Relaxed structures from a DFT study of the aqueous cleavage of the B-O bond of BF2-OSi(OH)3 (a cluster model of borosilicate glass) by H2PO4⁻; 3 further explicit waters

They can include metastable forms and fragments. Learned potentials proposed many of the starting structures.

The reactants' complex (1 B, 2 F, 11 H, 11 O, 1 P and 1 Si atoms, charge -1, singlet), relaxed in B3LYP-D4 in a continuum of water:
27
pbc="F F F"
O 0.13 -2.929 2.281
Si 1.325 -1.829 2.347
O 2.434 -2.252 3.459
O 0.838 -0.335 2.756
O 2.012 -1.802 0.838
B 2.31 -0.96 -0.161
F 2.791 -1.437 -1.319
F 2.37 0.371 -0.002
O -0.953 0.324 0.901
P -1.204 -0.717 -0.171
O 0.075 -0.792 -1.136
O -2.415 -0.265 -1.1
O -1.473 -2.112 0.312
O 0.341 1.242 -2.777
O -1.035 2.97 0.453
O -2.056 2.252 -1.92
H -0.541 -2.739 1.565
H 2.813 -3.143 3.441
H 0.149 0.032 2.131
H -2.745 2.819 -2.3
H -2.364 0.68 -1.425
H 0.347 0.953 -3.702
H 0.192 -0.011 -1.767
H -0.948 2.001 0.66
H -1.742 2.689 -1.082
H -0.525 1.696 -2.65
H -0.126 3.294 0.366

The products' complex (1 B, 2 F, 11 H, 11 O, 1 P and 1 Si atoms, charge -1, singlet), relaxed in B3LYP-D4 in a continuum of water:
27
pbc="F F F"
O -0.686 -0.088 2.955
Si -1.409 -1.414 2.275
O -0.293 -2.483 1.776
O -2.298 -2.264 3.358
O -2.415 -0.842 1.137
B -0.716 0.354 -1.755
F -0.03 1.411 -2.439
F -1.412 -0.399 -2.726
O 0.238 -0.544 -1.083
P 1.67 -0.449 -0.482
O 1.92 1.032 -0.024
O 2.726 -0.697 -1.616
O 1.85 -1.466 0.592
O -1.611 0.899 -0.752
O -0.08 2.019 1.24
O 2.339 0.778 -3.725
H 0.022 -0.239 3.6
H 0.519 -2.127 1.319
H -3.099 -1.855 3.717
H -2.106 -0.204 0.441
H 1.159 1.454 0.528
H 2.635 -0.114 -2.442
H -2.343 1.4 -1.142
H -0.266 1.363 1.949
H -0.733 1.783 0.54
H 1.478 1.155 -3.454
H 2.942 1.537 -3.787

An intermediate (1 B, 2 F, 11 H, 11 O, 1 P and 1 Si atoms, charge -1, singlet), relaxed in B3LYP-D4 in a continuum of water:
27
pbc="F F F"
O 0.954 0.176 2.243
Si 0.694 1.51 1.343
O 1.285 1.325 -0.185
O 1.509 2.676 2.155
O -0.859 1.921 1.184
B -2.072 1.255 0.8
F -2.683 0.617 1.906
F -2.979 2.19 0.254
O -1.169 -1.195 -2.187
P -1.669 0.235 -1.758
O -2.892 0.585 -2.515
O -0.518 1.274 -2.051
O -1.819 0.153 -0.201
O 0.88 -2.302 -0.95
O 3.014 -0.601 -0.667
O -0.556 -1.888 1.289
H 0.445 -0.634 1.998
H 2.007 0.65 -0.358
H 1.549 3.564 1.77
H -0.355 -1.579 -1.733
H 0.228 1.292 -1.369
H 0.452 -2.347 -0.059
H 1.013 -3.22 -1.233
H 3.481 -0.492 -1.509
H 2.332 -1.298 -0.832
H -1.044 -2.507 1.854
H -1.229 -1.36 0.81

An intermediate (1 B, 2 F, 11 H, 11 O, 1 P and 1 Si atoms, charge -1, singlet), relaxed in B3LYP-D4 in a continuum of water:
27
pbc="F F F"
O 0.894 -2.162 -1.536
Si -0.413 -1.208 -1.737
O -1.3 -2.019 -2.852
O -0.019 0.266 -2.337
O -1.186 -1.035 -0.307
B -2.43 -0.329 -0.032
F -3.144 -0.087 -1.251
F -3.262 -1.13 0.797
O 2.439 1.699 0.081
P 1.173 2.361 0.748
O -0.029 2.028 -0.213
O 0.884 1.633 2.113
O 1.4 3.808 0.95
O -2.115 0.934 0.638
O 0.416 -0.933 1.891
O 2.564 -0.933 0.252
H 1.607 -1.805 -0.957
H -2.183 -1.669 -3.043
H 0.085 0.983 -1.673
H -0.242 -1.056 1.162
H 0.676 0.644 2.068
H -2.891 1.499 0.765
H -0.909 1.634 0.191
H 1.956 -1.084 1.016
H 0.104 -1.449 2.65
H 3.43 -1.284 0.511
H 2.493 0.693 0.104

An intermediate (1 B, 2 F, 11 H, 11 O, 1 P and 1 Si atoms, charge -1, singlet), relaxed in B3LYP-D4 in a continuum of water:
27
pbc="F F F"
O 0.067 -1.144 -1.416
Si 1.357 -1.024 -0.436
O 1.855 -2.545 -0.173
O 2.515 -0.04 -0.97
O 0.824 -0.422 1.061
B 0.728 1.054 1.507
F -0.056 1.038 2.666
F 2.026 1.484 1.804
O -1.625 3.364 -0.43
P -1.167 1.946 -0.377
O -0.901 1.255 -1.708
O -2.246 1.099 0.443
O 0.185 1.875 0.462
O 1.601 1.772 -2.675
O -0.696 -1.987 2.223
O -2.278 -1.577 0.07
H -0.362 -0.253 -1.634
H 2.608 -2.723 0.41
H 2.259 0.688 -1.612
H -1.454 -1.97 1.586
H -2.259 0.117 0.279
H 1.861 2.681 -2.461
H 0.648 1.708 -2.412
H 0.186 -1.08 1.629
H -1.039 -1.629 3.058
H -1.569 -1.681 -0.601
H -3.069 -2.005 -0.293
